Formula  Symmetry  Theory  Cell volume per atom [Å³ per atom]
YMn6Sn4Ge2  P6/mmm, No. 191  r2SCAN  18
Cu14ZnSi  Amm2, No. 38  r2SCAN  12